Simulation summary

UNBr (I4/mmm, #139) by r2SCAN+rVV10 → density 7.79 g/cm^3, decomposition energy (negative if stable) 29 meV per atom, cohesive energy per atom 5.90 eV per atom, density of states at the Fermi level 0.46 per eV per atom
LiRuWO6 (P-31c, #163) by r²SCAN → density 7.03 g/cm^3, decomposition energy (negative if stable) 55 meV per atom, cohesive energy per atom 5.46 eV per atom
TaReO6 (R-3, #148) by r²SCAN → density 7.25 g/cm^3, cohesive energy per atom 6.31 eV per atom
NbPt2 (I4/mmm) by r²SCAN → density 16.47 g/cm^3, decomposition energy (negative if stable) 24 meV per atom, cohesive energy per atom 6.68 eV per atom, density of states at the Fermi level 0.45 per eV per atom